Simulation summary

crystal & symmetry & functional & remark & ω_max(Γ) [cm⁻¹] \\
\hline
Na6SiSe & #187 & MACE-MPA-0 (machine-learned potential) & without LO-TO splitting & 244 \\
In4P2AsSb & #8 & DFT-r2SCAN & without LO-TO splitting & 307 \\